Computed values

BiAm3O3 (space group C2/m) by r2SCAN (remark: metallic, and in good metals electrons carry most of the heat) => bulk-to-shear modulus ratio 2.39, P-wave velocity VP 3.32 km s⁻¹, shear wave velocity 1.72 km s⁻¹, Debye sound velocity vD 1.92 km s⁻¹, Debye temperature 208 K, minimum phonon thermal conductivity 0.50 W/m-K
Hg2Rb3F7 (space group I4/mmm, no. 139) by r2SCAN => occupation n_4p per Rb atom 6.0, centre of gravity of the occupied Rb 4p states with respect to the top of the valence band -8.99 eV, occupation n_5d per Hg atom 9.9, centre of gravity of the occupied Hg 5d states with respect to the top of the valence band -4.36 eV, occupation n_2p per F atom 5.8, centre of gravity of the occupied F 2p states with respect to the top of the valence band -2.68 eV
AlGaTe3 (space group Cc, no. 9) by HSE06 => calculated energy band gap 1.40 eV
PdP2 (palladium diphosphide) (space group C2/c, no. 15) by r2SCAN shifted to the HSE06 gap => calculated blueshift of the absorption onset from the bandgap 0.39 eV, direct optical absorption onset E_onset at 10 μm⁻¹ 1.52 eV, α at 589 nm (direct transitions only) 34 per μm, ideal solar cell efficiency for a 0.5 μm thick absorber with direct absorption only 21.4 %
Sn3SeS2 (space group P-3m1, no. 164) by r2SCAN+rVV10 => L* value 81, CIELAB red-green coordinate a* 0.00, b* value -4, metric chroma C*ab 4
In2MnPbI6 (space group R3, no. 146) by r2SCAN+U+rVV10 => Mn-site μ_spin magnitude (incl. SOC) 4.60 μB
Mo2Mn2NaO10H3 (space group C2/m, no. 12) by r2SCAN+U shifted to the HSE06 gap => direct optical absorption onset E_onset at 1 μm⁻¹ 3.51 eV, calculated blueshift of the absorption onset from the bandgap 0.02 eV, direct optical absorption onset E_onset at 10 μm⁻¹ 3.77 eV, α at 589 nm (direct transitions only) 0.00 per μm, ideal solar cell efficiency for a 0.5 μm thick absorber with direct absorption only 1.2 %
MgNiIn5 (space group P4/mmm) by r2SCAN => volume-normalised absorption cross-section of a small spherical particle in water over 400–700 nm 8.8 μm²/μm³, volume-normalised absorption cross-section of a small spherical particle in water over 700–1350 nm 2.4 μm²/μm³
BiInNi6 (space group P4/mmm, no. 123) by r2SCAN => electric field gradient Vzz at In -0.22 ×10²¹ V/m², η of the EFG at In 0.00, magnitude of CQ(In) 4.19 MHz, max. NQR freq. (In) 0.698 MHz, electric field gradient Vzz at Bi 4.66 ×10²¹ V/m², η of the EFG at Bi 0.00
C6H6AgClN4O4 (space group P-1, no. 2) by r2SCAN+rVV10 => density of states effective mass for electrons 4.6 m₀, 300 K effective density of conduction-band states NC 2.5e+20 cm^-3, energy separation between the two lowest conduction bands 0.07 eV, effective mass of a hole (m*h) 3.6 m₀, valence-band density-of-states effective mass 6.3 m₀, effective valence band density of states (300 K) 4e+20 cm^-3
Bi2Cd (space group C2/m, no. 12) by r2SCAN+rVV10 => density of states at the Fermi energy including spin-orbit interaction 0.61 per eV per atom
NiBiSe (space group Pmn2_1, no. 31) by r2SCAN => resistivity–mean free path product along the worst axis 24.3 ×10⁻¹⁶ Ω m², charge-current spin polarization Pj 6 %